Relaxed structures from a DFT study of Be on Ga's site next to F on N's site in GaN (P63mc)

They can include metastable forms and reference structures, such as a clean host or a free molecule. Learned potentials proposed many of the starting structures, and made any amorphous part.

A periodic cell (BeFGa77N77, charge -1), relaxed in HSE06:
156
Lattice="11.1438 -2.7574 5.1846 -1.592 -8.2721 10.3692 6.3679 -5.5148 -10.3692" pbc="T T T"
N 7.971 -6.448 -8.374
Ga 6.375 -7.344 -7.781
N 4.779 -4.589 -5.85
N 6.363 -7.36 -5.816
N 9.55 -7.361 -5.808
N 12.72 -7.349 -5.82
Ga 6.368 -9.196 -5.171
Ga 9.555 -9.197 -5.173
Ga 4.777 -6.426 -5.196
Ga 7.953 -6.427 -5.2
Ga 11.136 -6.436 -5.176
N 6.357 -9.219 -3.213
N 9.537 -9.214 -3.215
N 12.732 -9.19 -3.229
N 15.926 -9.182 -3.231
N 4.776 -6.44 -3.236
N 7.953 -6.446 -3.234
N 11.13 -6.442 -3.22
N 3.189 -3.681 -3.242
N 6.369 -3.684 -3.237
Ga 7.946 -10.141 -2.555
Ga 11.145 -10.117 -2.589
Ga 14.337 -10.096 -2.601
Ga 6.363 -7.375 -2.589
Ga 9.54 -7.37 -2.587
Ga 12.731 -7.352 -2.588
Ga 15.945 -7.325 -2.646
Ga 4.78 -4.604 -2.593
Ga 7.958 -4.608 -2.595
Ga 4.747 -10.125 -2.546
F 5.652 -12.446 -0.961
N 3.268 -1.915 -0.651
N 7.929 -10.255 -0.61
N 4.687 -10.147 -0.602
N 11.144 -10.119 -0.636
N 14.326 -10.103 -0.642
N 6.37 -7.416 -0.634
N 9.541 -7.398 -0.63
N 12.729 -7.353 -0.634
N 3.169 -7.34 -0.638
N 4.803 -4.636 -0.639
N 7.973 -4.625 -0.636
N 11.137 -4.608 -0.638
Ga 7.932 -12.212 0.029
Ga 11.176 -11.956 0.002
Ga 14.342 -11.941 -0.001
Be 4.507 -11.793 -0.018
Ga 6.326 -9.298 -0.004
Ga 9.511 -9.26 0.001
Ga 12.729 -9.191 0
Ga 4.788 -6.471 -0.004
Ga 7.951 -6.471 0.001
Ga 11.129 -6.45 0.006
Ga 14.332 -6.44 -0.013
Ga 3.211 -3.709 0.003
Ga 6.384 -3.701 0
Ga 9.553 -3.679 0.009
Ga 1.805 -0.767 0.028
N 4.758 -11.939 1.793
N 9.56 -14.714 1.954
N 7.973 -11.95 1.994
N 11.142 -11.945 1.957
N 14.321 -11.943 1.952
N 3.166 -9.183 1.958
N 6.366 -9.2 1.952
N 9.549 -9.187 1.956
N 12.73 -9.185 1.955
N 1.589 -6.428 1.956
N 4.78 -6.441 1.954
N 7.963 -6.431 1.956
N 11.148 -6.413 1.963
N 3.196 -3.686 1.961
N 6.378 -3.681 1.956
N 9.565 -3.655 1.967
Ga 6.33 -12.847 2.531
Ga 4.767 -10.146 2.535
Ga 9.553 -12.875 2.6
Ga 12.729 -12.862 2.597
Ga 7.959 -10.117 2.584
Ga 11.138 -10.108 2.592
Ga 14.323 -10.108 2.592
Ga 3.185 -7.353 2.588
Ga 6.373 -7.365 2.583
Ga 9.559 -7.346 2.591
Ga 12.739 -7.346 2.592
Ga 1.595 -4.587 2.59
Ga 4.787 -4.602 2.595
Ga 7.977 -4.588 2.6
Ga 11.157 -4.571 2.625
Ga 3.192 -1.842 2.604
Ga 6.373 -1.839 2.595
N 6.35 -12.861 4.52
N 12.699 -12.846 4.548
N 1.589 -10.11 4.544
N 4.776 -10.114 4.515
N 7.965 -10.095 4.547
N 11.135 -10.097 4.548
N 3.191 -7.351 4.545
N 6.384 -7.341 4.54
N 9.581 -7.313 4.547
N 12.741 -7.342 4.545
N 1.595 -4.596 4.549
N 14.317 -15.529 4.582
N 9.542 -12.871 4.556
N 4.788 -4.593 4.551
N 8.003 -4.561 4.552
N 11.246 -4.49 4.57
Ga 12.717 -14.688 5.187
Ga 4.773 -11.946 5.172
Ga 7.943 -11.946 5.159
Ga 11.122 -11.936 5.186
Ga 14.301 -11.941 5.185
Ga 3.192 -9.197 5.168
Ga 6.364 -9.186 5.163
Ga 9.553 -9.162 5.178
Ga 12.727 -9.177 5.183
Ga 1.601 -6.434 5.168
Ga 4.788 -6.432 5.181
Ga 7.979 -6.404 5.175
Ga 11.182 -6.356 5.178
Ga 6.388 -3.669 5.184
Ga 9.617 -3.585 5.182
N 12.716 -14.698 7.145
N 7.949 -11.956 7.123
N 11.127 -11.943 7.144
N 3.195 -9.2 7.122
N 6.364 -9.188 7.121
N 9.548 -9.182 7.135
N 1.589 -6.454 7.139
N 4.778 -6.437 7.132
N 7.96 -6.422 7.128
N 11.153 -6.423 7.131
Ga -0.054 -7.324 7.587
Ga 9.537 -12.871 7.773
Ga 12.726 -12.864 7.773
Ga 1.612 -10.117 7.784
Ga 4.785 -10.119 7.772
Ga 7.951 -10.115 7.751
Ga 11.14 -10.105 7.77
Ga 3.198 -7.372 7.785
Ga 6.376 -7.352 7.77
Ga 9.557 -7.334 7.755
N 4.816 -10.141 9.725
N 7.955 -10.127 9.7
N 11.141 -10.111 9.73
N 3.286 -7.394 9.719
N 6.402 -7.358 9.725
N 9.56 -7.336 9.704
Ga 9.524 -9.174 10.31
Ga 11.14 -11.962 10.351
Ga 3.228 -9.222 10.361
Ga 6.383 -9.196 10.368
N 9.504 -9.164 12.234
N 11.155 -11.94 12.322
N 6.364 -9.185 12.321
Ga 7.959 -10.079 13.007

A periodic cell (BeFGa77N77, charge +1), relaxed in HSE06:
156
Lattice="11.1438 -2.7574 5.1846 -1.592 -8.2721 10.3692 6.3679 -5.5148 -10.3692" pbc="T T T"
N 7.967 -6.447 -8.413
Ga 6.372 -7.357 -7.783
N 9.567 -7.354 -5.82
N 6.376 -7.348 -5.825
N 12.776 -7.345 -5.815
N 4.782 -4.593 -5.839
Ga 6.388 -9.18 -5.218
Ga 4.78 -6.427 -5.199
Ga 7.973 -6.428 -5.196
Ga 11.166 -6.439 -5.184
N 6.378 -9.177 -3.231
N 9.55 -9.192 -3.229
N 12.735 -9.193 -3.23
N 15.921 -9.203 -3.228
N 4.776 -6.427 -3.237
N 7.964 -6.428 -3.236
N 11.148 -6.434 -3.23
N 3.182 -3.672 -3.236
N 6.369 -3.673 -3.237
Ga 4.775 -10.1 -2.855
Ga 7.969 -10.119 -2.603
Ga 11.146 -10.113 -2.597
Ga 14.328 -10.11 -2.598
Ga 9.556 -7.35 -2.598
Ga 12.74 -7.355 -2.594
Ga 15.938 -7.354 -2.617
Ga 6.372 -7.328 -2.61
Ga 4.776 -4.583 -2.598
Ga 7.963 -4.587 -2.598
F 4.776 -9.909 -0.702
N 6.247 -12.834 -0.577
N 7.949 -10.118 -0.646
N 11.143 -10.115 -0.641
N 14.326 -10.103 -0.64
N 9.548 -7.354 -0.64
N 12.735 -7.351 -0.639
N 3.187 -7.333 -0.648
N 6.368 -7.33 -0.648
N 4.777 -4.587 -0.641
N 7.963 -4.58 -0.64
N 11.144 -4.591 -0.634
N 3.181 -1.829 -0.641
Ga 7.889 -11.968 0.012
Ga 11.118 -11.954 -0.004
Ga 14.301 -11.937 -0.035
Ga 9.572 -9.193 -0.002
Ga 12.733 -9.186 -0.005
Ga 4.776 -6.41 0.009
Ga 7.981 -6.4 0.001
Ga 11.146 -6.43 -0.002
Ga 14.332 -6.436 -0.007
Ga 3.183 -3.665 0
Ga 6.368 -3.665 0.003
Ga 1.586 -0.918 0.001
Ga 6.544 -9.076 0.058
Be 4.776 -12.379 0.154
N 4.777 -11.991 1.821
N 3.189 -9.196 1.942
N 6.363 -9.195 1.941
N 9.547 -9.193 1.95
N 9.561 -14.711 1.957
N 7.956 -11.952 1.958
N 11.141 -11.951 1.953
N 14.315 -11.935 1.951
N 12.731 -9.188 1.952
N 1.598 -6.441 1.951
N 4.777 -6.434 1.955
N 7.957 -6.434 1.953
N 11.14 -6.433 1.952
N 3.187 -3.68 1.954
N 6.372 -3.675 1.956
N 9.557 -3.662 1.968
Ga 4.777 -10.177 2.527
Ga 6.352 -12.87 2.566
Ga 9.547 -12.874 2.587
Ga 12.724 -12.876 2.58
Ga 7.97 -10.125 2.6
Ga 11.142 -10.112 2.59
Ga 14.326 -10.087 2.576
Ga 9.552 -7.352 2.594
Ga 3.191 -7.345 2.609
Ga 6.364 -7.342 2.607
Ga 12.734 -7.344 2.586
Ga 1.599 -4.6 2.592
Ga 4.781 -4.588 2.596
Ga 7.966 -4.589 2.597
Ga 11.144 -4.597 2.599
Ga 3.191 -1.84 2.594
Ga 6.379 -1.838 2.6
N 6.365 -12.866 4.529
N 9.552 -12.874 4.541
N 12.747 -12.876 4.538
N 1.592 -10.107 4.549
N 4.776 -10.124 4.495
N 7.96 -10.112 4.544
N 11.147 -10.114 4.546
N 6.368 -7.355 4.549
N 9.551 -7.357 4.548
N 12.736 -7.344 4.543
N 4.784 -4.595 4.549
N 7.969 -4.593 4.55
N 14.449 -15.591 4.608
N 3.183 -7.355 4.552
N 1.601 -4.603 4.55
N 11.145 -4.608 4.55
Ga 12.807 -14.725 5.199
Ga 4.778 -11.95 5.176
Ga 7.955 -11.955 5.176
Ga 11.121 -11.955 5.184
Ga 14.152 -11.836 5.244
Ga 3.194 -9.2 5.174
Ga 6.359 -9.2 5.17
Ga 9.548 -9.192 5.187
Ga 12.717 -9.162 5.184
Ga 1.586 -6.443 5.198
Ga 4.776 -6.432 5.19
Ga 7.963 -6.434 5.189
Ga 11.14 -6.435 5.189
Ga 3.193 -3.676 5.184
Ga 6.378 -3.672 5.185
Ga 9.562 -3.675 5.187
N 12.742 -14.708 7.146
N 7.963 -11.95 7.131
N 11.148 -11.953 7.134
N 3.186 -9.193 7.13
N 6.362 -9.196 7.126
N 9.553 -9.195 7.142
N 4.766 -6.437 7.142
N 7.955 -6.44 7.146
N 11.145 -6.444 7.147
N 1.569 -6.441 7.158
Ga 9.551 -12.868 7.779
Ga 12.725 -12.882 7.789
Ga 1.59 -10.104 7.773
Ga 4.775 -10.108 7.778
Ga 7.954 -10.113 7.767
Ga 11.146 -10.115 7.774
Ga 3.172 -7.358 7.781
Ga 6.358 -7.361 7.771
Ga 9.55 -7.356 7.778
Ga -0.026 -7.349 7.84
N 4.776 -10.102 9.734
N 7.957 -10.109 9.724
N 11.146 -10.114 9.727
N 6.351 -7.357 9.732
N 3.144 -7.345 9.736
N 9.549 -7.35 9.751
Ga 9.551 -9.212 10.344
Ga 7.964 -11.938 10.381
Ga 11.144 -11.947 10.382
Ga 3.18 -9.187 10.371
Ga 6.371 -9.196 10.38
N 11.138 -11.935 12.338
N 6.39 -9.197 12.341
N 9.551 -9.186 12.319
Ga 7.984 -10.105 13.026

A periodic cell (BeFGa77N77, net moment 1 μB), relaxed in HSE06:
156
Lattice="11.1438 -2.7574 5.1846 -1.592 -8.2721 10.3692 6.3679 -5.5148 -10.3692" pbc="T T T"
N 7.962 -6.447 -8.393
Ga 6.356 -7.355 -7.771
N 4.78 -4.591 -5.851
N 6.365 -7.359 -5.819
N 9.554 -7.355 -5.815
N 12.738 -7.347 -5.823
Ga 6.363 -9.196 -5.174
Ga 4.775 -6.426 -5.197
Ga 7.955 -6.427 -5.2
Ga 11.148 -6.435 -5.18
N 6.354 -9.211 -3.217
N 9.543 -9.202 -3.225
N 12.733 -9.19 -3.233
N 15.923 -9.186 -3.232
N 4.774 -6.438 -3.239
N 7.952 -6.44 -3.239
N 11.137 -6.437 -3.227
N 3.185 -3.68 -3.243
N 6.367 -3.68 -3.241
Ga 7.951 -10.116 -2.583
Ga 11.145 -10.112 -2.595
Ga 14.331 -10.101 -2.6
Ga 6.362 -7.365 -2.594
Ga 9.544 -7.357 -2.596
Ga 12.735 -7.351 -2.595
Ga 15.944 -7.329 -2.642
Ga 4.779 -4.603 -2.6
Ga 7.956 -4.603 -2.596
Ga 4.755 -10.124 -2.543
F 5.898 -12.542 -0.81
N 3.231 -1.887 -0.654
N 4.72 -10.185 -0.6
N 7.946 -10.172 -0.629
N 11.141 -10.114 -0.64
N 14.326 -10.107 -0.642
N 3.177 -7.354 -0.64
N 6.366 -7.398 -0.639
N 9.544 -7.369 -0.64
N 12.73 -7.353 -0.639
N 4.793 -4.622 -0.644
N 7.964 -4.611 -0.639
N 11.136 -4.6 -0.639
Ga 8.049 -11.988 0.049
Ga 11.176 -11.949 -0.001
Ga 14.336 -11.944 0.002
Be 4.551 -11.812 0.02
Ga 6.319 -9.262 -0.002
Ga 9.541 -9.206 -0.001
Ga 12.734 -9.19 -0.003
Ga 4.782 -6.461 -0.005
Ga 7.948 -6.455 -0.002
Ga 11.136 -6.44 -0.002
Ga 14.332 -6.441 -0.017
Ga 3.204 -3.718 0
Ga 6.375 -3.689 -0.002
Ga 9.548 -3.676 0.006
Ga 1.677 -0.982 0.049
N 4.76 -11.94 1.799
N 9.556 -14.71 1.953
N 7.964 -11.947 1.971
N 11.138 -11.948 1.95
N 14.325 -11.95 1.955
N 3.171 -9.186 1.954
N 6.364 -9.194 1.951
N 9.549 -9.189 1.952
N 12.731 -9.191 1.952
N 1.589 -6.431 1.956
N 4.776 -6.436 1.95
N 7.96 -6.43 1.953
N 11.145 -6.424 1.956
N 3.189 -3.68 1.955
N 6.372 -3.678 1.953
N 9.559 -3.658 1.965
Ga 6.32 -12.845 2.529
Ga 4.767 -10.142 2.541
Ga 9.556 -12.878 2.604
Ga 12.731 -12.865 2.596
Ga 7.953 -10.099 2.593
Ga 11.14 -10.11 2.591
Ga 14.325 -10.112 2.59
Ga 3.185 -7.356 2.585
Ga 6.368 -7.358 2.584
Ga 12.737 -7.353 2.587
Ga 9.552 -7.348 2.588
Ga 1.592 -4.592 2.59
Ga 4.783 -4.6 2.592
Ga 7.969 -4.589 2.596
Ga 11.142 -4.587 2.6
Ga 3.196 -1.843 2.607
Ga 6.376 -1.84 2.595
N 6.354 -12.864 4.506
N 9.544 -12.869 4.55
N 12.712 -12.855 4.545
N 1.589 -10.111 4.543
N 4.776 -10.115 4.516
N 7.96 -10.104 4.544
N 11.136 -10.104 4.545
N 3.189 -7.351 4.544
N 12.737 -7.352 4.544
N 6.377 -7.343 4.54
N 9.561 -7.336 4.543
N 1.593 -4.593 4.548
N 4.784 -4.591 4.547
N 7.993 -4.566 4.549
N 14.377 -15.539 4.584
N 11.188 -4.552 4.554
Ga 12.748 -14.695 5.181
Ga 7.944 -11.951 5.164
Ga 14.319 -11.96 5.18
Ga 4.773 -11.947 5.169
Ga 11.132 -11.943 5.186
Ga 3.191 -9.197 5.164
Ga 6.361 -9.188 5.165
Ga 9.55 -9.18 5.181
Ga 12.732 -9.193 5.182
Ga 1.602 -6.43 5.161
Ga 4.785 -6.43 5.178
Ga 7.969 -6.411 5.176
Ga 11.152 -6.416 5.18
Ga 3.188 -3.678 5.188
Ga 6.383 -3.669 5.182
Ga 9.59 -3.599 5.185
N 12.724 -14.701 7.138
N 7.949 -11.954 7.123
N 11.131 -11.945 7.142
N 3.188 -9.197 7.124
N 6.362 -9.189 7.123
N 9.547 -9.187 7.136
N 1.589 -6.443 7.143
N 4.775 -6.435 7.133
N 7.958 -6.426 7.13
N 11.146 -6.43 7.132
Ga -0.042 -7.33 7.575
Ga 9.54 -12.869 7.77
Ga 12.729 -12.866 7.768
Ga 1.607 -10.119 7.765
Ga 4.781 -10.116 7.77
Ga 7.95 -10.115 7.756
Ga 11.139 -10.107 7.771
Ga 3.194 -7.366 7.765
Ga 6.373 -7.353 7.768
Ga 9.549 -7.344 7.762
N 4.79 -10.123 9.726
N 7.951 -10.12 9.709
N 11.14 -10.109 9.737
N 3.232 -7.375 9.715
N 6.386 -7.358 9.724
N 9.553 -7.343 9.713
Ga 11.14 -11.961 10.345
Ga 9.524 -9.178 10.326
Ga 3.203 -9.209 10.37
Ga 6.374 -9.196 10.37
N 11.147 -11.944 12.327
N 6.37 -9.189 12.324
N 9.519 -9.174 12.271
Ga 7.963 -10.088 13.01
